DFT results

[DFT-r2SCAN] InGaZnO4 (amorphous, quench rate = 3 K/ps), Ga atom (bonded to 5 O at 1.86 to 2.29 Å), defect-free, melt-quenched sample 1 (remark: such values missed their lab check; a learned potential made the glass): quadrupole coupling C_Q of ⁷¹Ga = 13.6 MHz, field-gradient asymmetry η = 0.74